Computed values

| compound | symmetry | case | theory | result |
|---|---|---|---|---|
| YMn2Ge2 | I4/mmm, #139 | - | PBEsol+DMFT at 600 K with a fixed double counting | DMFT magnetic-ion character of the band-edge states (lesser of the two edge values, 0 if there is no gap or a broad band defines it) 0.00 %; mean persistent Mn moment (DMFT) 3.02 μ_B |
| HfTi3N4 | R-3m, #166 | double counting: following, bands: pbesol, kelvin: 600 | PBEsol+DMFT at 600 K, paramagnetic | band gap of the paramagnetic state from DMFT 0.0 eV; correlation-induced mass enhancement calculated with DMFT 1.18; DMFT electronic specific heat coefficient per formula unit 8.1 mJ/(mol K²); DMFT persistent local moment 0.10 μ_B; DMFT instantaneous local magnetic moment 1.431 μ_B |
| Ag2HgSiTeS3 | Cm, #8 | - | r2SCAN+rVV10 | shear modulus 15 GPa; Young's modulus E 42 GPa |
| LiV4O5F7 | P1, #1 | - | r2SCAN+U | average volume per atom 11.5 Å^3/atom |